DFT results

compound	space group	theory	remark	formation energy [eV per atom]
KCl2F	P4/mmm	LAK	-	-1.6
NbCo2Si2	I4/mmm	AM05	-	-0.7
NbSc2KO6	C2/m	WC	doubtful: it includes the strain energy of another functional's geometry	-3.0
ordered CsCuClI0.5Br0.5	Amm2	BEEF-vdW	-	-1.3
ordered Rb0.5K0.5ZnSb	P-3m1	GGA-PBEsol	-	-0.4
ordered In0.4Ga0.6As0.8Sb0.2	R3m	r2SCAN+SOC	-	-0.4
CrSrF6	R-3m	SOGGA11	-	-2.9
Ga4Ti2Y	I4/mmm	SCAN	doubtful: it includes the strain energy of another functional's geometry	-0.7
HfZrCuZn	P4mm	GGA-PBEsol	-	-0.2
Sc2ZrGaO	P4/mmm	GGA-PBEsol	-	-1.5
ordered GeSSe0.5Te0.5	P3m1	DFT-LDA	-	-0.2
In4AuNi	P4/mmm	DFT-LDA	-	-0.2